First-principles data

At the PBEsol level, Sr2IrBiO6 (P-1, triclinic) (remark: not the ground state) shows a wavenumber of the lowest-lying optical phonon at the Brillouin zone centre (negative if imaginary) of 82.70 cm^-1.